Calculated properties

- CdTe (F-43m) with I replacing 1.56% of the Te atoms (2.3×10²⁰ cm⁻³), periodic impurity array (q = 0), undoped r2SCAN+rVV10 latt. params., w/o SOC: LAK on r²SCAN geometries (remark: not checked against measurements) ΔE_VBM (doped minus undoped, host cores aligned) -0.021 eV, VBM spectral weight 97 %, I contribution to the valence band maximum 0.2 %, conduction-band shift ΔEc relative to the undoped crystal, aligned at the host cores -0.029 eV, unfolded spectral weight of the conduction band minimum 99 %, percentage contribution of iodine to the conduction band minimum (CBM) 0.6 %
- InSb (F-43m) with Ge on 1.56% of the In sites (2.3×10²⁰ cm⁻³), periodic array of neutral dopants, at the undoped r2SCAN+rVV10 lattice, no spin-orbit coupling: r2SCAN meta-GGA (remark: not checked against measurements; its carriers are neither clearly free nor bound) ΔE_VBM (doped minus undoped, host cores aligned) -0.015 eV, VBM spectral weight 99 %, Ge contribution to the valence band maximum 0.1 %